{"formula": "Si4GeC3", "sg": "P-43m", "xc": "LDA", "remark": "doubtful", "density of states within about 0.4 eV of the Fermi level [states/eV per atom]": 0.102}
{"formula": "D022 Pd3Nb", "case": "neutral palladium vacancy (site 1 of 2), Nb-rich case, periodic cell with 36 atoms", "xc": "PET-OMAD-S (machine-learned potential)", "formation energy [eV]": 1.46}
{"formula": "In4AuPdSb4(010) slab", "sg": "C222", "case": "17.7 Å slab", "xc": "PBEsol", "density of states within about 0.2 eV of the Fermi level [states/eV per atom]": 0.439}
{"formula": "ordered Ga0.5Al0.5(10-10) slab", "sg": "R-3m", "case": "8.3 Å slab", "xc": "PBEsol", "surface energy [J/m2]": 0.76}
{"formula": "cristobalite-like boron orthophosphate", "xc": "PBEsol", "static dielectric constant": 4.9}
{"formula": "stannic selenide (SnSe2)", "case": "gallium substituting for tin in a sheet, 1/12 substitution", "xc": "rev-vdW-DF2", "substitution energy [eV]": 0.63}
{"formula": "MnCdS2", "sg": "R3m", "case": "indium substituting for manganese, x_In = 25%", "xc": "revPBE", "calculated gap between filled and empty levels [eV]": 0.000}
{"formula": "BN", "sg": "F-43m", "case": "(110) surface, 5.1 Å film", "expt.": "BN (cubic, F-43m): electron affinity = -0.3 eV", "xc": "rSCAN", "electron affinity [eV]": 3.66}